Computed values

| formula | space group | system | functional | net magnetic moment [μB/atom] |
|---|---|---|---|---|
| ordered Mo0.5W0.5Ru2Co | P-6m2, #187 | 1:1 superlattice | r²SCAN | 0.60 |
| Fe2Ni2Co | P4/n, #85 | 2:2 superlattice | GGA-PBEsol | 1.61 |